Simulation summary

formula  symmetry  system  method  remark  result
Si-H bond oxidation by aqueous ClO⁻ (SiGe cluster model SiH(GeH$_{3}$)$_{2}$-H)  -  3 further explicit waters, etchant at 1 mol/L, multistep oxidation  ωB97M-V/C-PCM//B3LYP-D4  this method missed its lab check; only the oxidant's O transfer was searched, and its Cl transfer may be much faster  Gibbs energy barrier at 25 °C (largest rise from the reactants or any minimum reached first) 90.4 kJ/mol; log10 of the Eyring rate per bond in s⁻¹ (25 °C, 1 mol/L of etchant) -3.0
self-trapped holes (a peroxide at charge +2) in amorphous Ga-Zn oxide (Ga:Zn = 1:5)  -  on atoms within a few Å of an O site at the top of the valence band, originally bonded to Zn at 1.90 Å, Zn at 1.98 Å, Zn at 1.98 Å, Zn at 2.01 Å  HSE06 (relaxed in HSE06)  a learned potential made the glass; not checked against measurements, and a related check on crystals missed; one site in one model  transition level below conduction band (+2/0) 1.72 eV; transition level above valence band (+2/0) 0.84 eV
Mo(110), with half a layer of O in threefold hollows (2×1)  -  surface O atom (bonded to 3 Mo, and to Hf of the adsorbate; 0.3 Å above the adsorbate-free surface's top heavy atom) beside reacted Hf(MeCp)2Me(OMe) (split into C13H17HfO (on Mo and O) and CH3 (on Mo)), coverage 0.55 per nm²  r2SCAN+rVV10  other products may be lower  shortest bond length O-Mo 2.17 Å; longest bond length O-Mo 2.22 Å; bond length O-Hf (to the adsorbate) 2.10 Å
N$_{2}$H$_{4}$(ad) → 2 NH$_{2}$(ad) on Ru(10-15) (C$_{2}$H$_{5}$ precoverage: 5.9 nm⁻²)  -  1.35 nm² cell  r2SCAN+rVV10//rev-vdW-DF2  the same calculation in rev-vdW-DF2 missed its lab check on clean surfaces' barriers; the layer has a lower arrangement that the search missed; the layer rearranges into a higher form than its reference, and a lower one may exist; the search may have missed a lower arrangement of the layer; any barrier to entering the layer is left out  energy of the transition state relative to the gas-phase reactant -0.32 eV
C-type Y$_{2}$O$_{3}$  -  complex of a nitrogen-for-oxygen substitution and a nitrogen-for-oxygen substitution, charge +1, spin 1/2, about C2 symmetry, nucleus: N with 1 N at 1.38 Å and 3 Y at 2.27 to 2.48 Å, part of the defect and with the most spin, mean of 2 alike  r2SCAN on HSE06 geometries  in a test radical the isotropic part was over 25% off the all-electron value  isotropic ¹⁴N hyperfine coupling a 25.4 MHz; axial ¹⁴N hyperfine coupling b (A∥ = a + 2b) 21.9 MHz
bare β-Ga$_{2}$O$_{3}$ (010) surface  -  Cl atom (in Cl3Zr; bonded to Zr) of reacted ZrCl4 (split into Cl3Zr (on Ga and O) and Cl (on Ga)), coverage 0.73 per nm²  HSE06 ΔSCF on r2SCAN+rVV10 geometries  its lab check passed, but had no case like this; the surface is metastable, as it has a lower form; other products may be lower  core-level Cl 2p3/2 binding energy (from the vacuum level of the adsorbate-free surface, calibrated to one measured line) 203.66 eV
rutile GeO2  P42/mnm  Al on Ge's site next to Sb on Ge's site, in its lowest form at each charge  DD-r2SCAN  not checked against measurements  relaxation volume (charge 0) 5.6 Å³; slope of the formation energy with tensile biaxial strain in the (001) plane (charge 0) -105 meV/%; slope of the formation energy with tensile strain under uniaxial stress along [100] (charge 0) -27 meV/%
TS for inward diffusion of P at Si-terminated PtSi(011)  -  axes b < a < c, 1.3 P atoms/nm², between its most stable site up to 2.37 Å deep and that 2.37 to 4.73 Å deep  rev-vdW-DF2  the saddle leads to a state with a displaced host atom  height of P above the clean surface's top atoms -3.97 Å; distance from P to the nearest Si 2.12 Å; distance from P to the nearest Pt 2.21 Å; Bader charge of P -0.28 e